DFT results

crystal, space group, system, method, remark, result
HfMo3N4, P-3m1, -3% biaxial strain in the (0001) plane, SevenNet-0 (machine-learned potential), -, average volume per atom 10 Å^3/atom
Li2BiCl5, I4/m, -, SevenNet-l3i5 (machine-learned potential), -, formation energy per atom -1.4 eV atom⁻¹
BiAlPAs, P3m1, -, PBE, -, average volume per atom 29 Å^3/atom
SnSSe, -, "2D slab, biaxial in-plane strain ε = +2%", PBEsol, without LO-TO splitting, highest-frequency Γ mode without LO–TO splitting 313 cm⁻¹
PbGeAs2, R3m, in the unit cell of PbSiAs2, r²SCAN+D3(BJ), -, avg. NN distance r_NN 2.493 Å; average of the 4 shortest interatomic distances from the Ge site 2.464 Å
CdHg4Te5, I-4m2, -, PBE, -, formation energy per atom -0.2 eV atom⁻¹
SrCaZrPtO6, Pmmm, -, SCAN, doubtful, N(E) within ~0.2 eV of E_F 0.136 states/eV per atom
Na2AuNbO4, P-6m2, -, SCAN, -, calculated E_gap 0.0 eV